{"formula": "pristine (001) facet of monoclinic-phase HfO₂", "case": "ordered monolayer of the carboxylic acid C8H8O2 (R-COOH → RCOO* + H*, R = benzyl, H* on a surface anion), areal density 3.79 nm⁻², 2-molecule supercell", "xc": "BEEF-vdW on rev-vdW-DF2 geometries", "remark": "not checked against measurements; the surface may rebuild to a lower form; includes a rearrangement of the surface", "reaction energy per molecule (from the uncoated surface and the gas, negative if favourable) [eV]": -2.01}
{"formula": "α-cristobalite SiO2(101) with 4.9 single silanols per nm²", "case": "band of the O-H stretch of weakly hydrogen-bonded OH bonded to Si (the lower in wavenumber of 2 such; 3 modes per cell) at the reacting site before the step O-SiMe3* + BCl3 → O-BCl2* + SiMe3Cl (earlier: SiMe3(NMe2) binds at O-H and loses NMe2 as HNMe2), 1.6 nm² cell", "xc": "DFT (PBEsol)", "mean length of the stretching bonds [Å]": 0.984}
{"formula": "amorphous In-Zn oxide (In:Zn = 5:1)", "case": "In atom (bonded to 6 O; 3.01 Å from the defect) at interstitial H (charge -1; as H on metal; nearest metals In at 1.9 Å, In at 1.9 Å, In at 2.3 Å, In at 3.0 Å and Zn at 3.6 Å)", "xc": "DFT (r2SCAN)", "remark": "such values missed their lab check, which had only other elements; a learned potential made the glass; usually not the lowest form at this charge", "quadrupole coupling C_Q of ¹¹⁵In [MHz]": -154, "field-gradient asymmetry η": 0.42}
{"formula": "Ru at the Σ9 (221)[1-10] symmetric tilt grain boundary in fcc Rh", "case": "substituting on the most compressed Rh site, one solute atom per 0.87 nm²", "xc": "DFT (r2SCAN)", "remark": "this method missed its lab check", "segregation energy from a substitutional site in bulk Rh (negative if bound) [eV]": 0.02}